At the DD-r²SCANH with spin-orbit coupling level, NbVO5 in Cc shows an excess of the least direct gap over the band gap by DD-r2SCANH of 0.14 eV.
At the G0W0@r²SCAN (with r²SCAN's spin-orbit coupling added) level, wurtzite ZnSe in P63mc shows a calculated least direct gap by G0W0 with spin-orbit coupling of 2.66 eV and a calculated excess of the least direct gap over the band gap by G0W0 with spin-orbit coupling of 0.00 eV.
According to PBEsol, La2YSb2 in Pnma (remark: the magnetic order is undecided) has a net magnetic moment of 0.14 μB/atom.
According to r2SCAN, Zr3Fe2Si3 in Cmcm has a formation energy of -0.75 eV/atom.